Calculated properties

formula; system; theory; remark; result
a-InGaZnO₄ (cooling rate 270 K/ps); O atom (bonded to 2 In, 1 Ga and 1 Zn at 1.83 to 2.40 Å), pristine, quenched model 6; r²SCAN; "such values missed their lab check; a learned potential made the glass"; "C_Q(¹⁷O) 2.47 MHz; quadrupole asymmetry parameter η 0.85"
aqueous cleavage of the Si-C bond of Si(OH)3-CH2OH (a cluster model of a low-k film, as made or after a plasma) by F⁻; 3 additional explicit water molecules, 1 M etchant, associative mechanism; ωB97M-V/SMD//B3LYP-D4; this method missed its lab check; "Gibbs energy change ΔG for forming the prereaction complex from the separated reactants at 25 °C 14.3 kJ mol⁻¹; ΔG‡(TS1) vs. separated reactants (Si–F formation, 25 °C) 35.7 kJ mol⁻¹; Gibbs free energy of the intermediate (adduct) relative to the separated reactants at 25 °C 23.5 kJ mol⁻¹; ΔG of TS2 vs. separated reactants (Si–C cleavage + H transfer, 25 °C) 139.5 kJ mol⁻¹; ΔG of the product complex vs. separated reactants (25 °C) -86.0 kJ mol⁻¹"